Simulation summary

| compound | symmetry | case | method | substitution energy [eV] |
|---|---|---|---|---|
| CdZn₂S₃ | R3m, No. 160 | Ga_Zn defect (site 1 of 2), 1 in every 8 substituted | r2SCAN | 1.65 |